Al on Zn's site next to a vacancy of Zn in wurtzite ZnO (P63mc) was studied in PBE0, where its binding energy E_b (Al_Zn[1+] + V_Zn[0] → (Al_Zn-V_Zn)[1+], isolated defects minus complex) equals 0.46 eV, its binding energy E_b (Al_Zn[1+] + V_Zn[1−] → (Al_Zn-V_Zn)[0], isolated defects minus complex) equals 0.81 eV and its binding energy E_b (Al_Zn[1+] + V_Zn[2−] → (Al_Zn-V_Zn)[1−], isolated defects minus complex) equals 1.14 eV.